Computed values

Formula & Symmetry & Theory & Remark & Result \\
\hline
Sr$_{2}$N$_{2}$F & No. 15 & HSE & without LO-TO splitting & top zone-centre optical mode 1284 cm-1 \\
MgCdSi2As4 & I-4 & HLE16 & - & CBM effective mass 0.12 mₑ \\
LaRh$_{3}$Ga$_{2}$ & No. 191 & mBEEF & - & cell volume per atom 17 Å3/atom \\
AgBiF$_{4}$ & No. 123 & rMS-RPBEl & - & CBM effective mass 0.51 mₑ \\